DFT results

α-AlF₃, Mg_Al center
functional: DD-RSH-CAM
distance between Mg and its nearest neighbor F in the +1 charge state: 1.76 Å
off-centre displacement of the Mg atom at charge +1: 0.49 Å
distance between Mg and its nearest neighbor F in the 0 charge state: 1.80 Å
off-centre displacement of the Mg atom at charge 0: 0.27 Å
distance between Mg and its nearest neighbor F in the -1 charge state: 1.90 Å
off-centre displacement of the Mg atom at charge -1: 0.00 Å

fluorite CaF₂, Mg_Ca center
functional: DD-RSH-CAM
remark: this charge state isn't settled
distance between Mg and its nearest neighbor F in the -2 charge state: 2.01 Å
off-centre displacement of the Mg atom at charge -2: 0.61 Å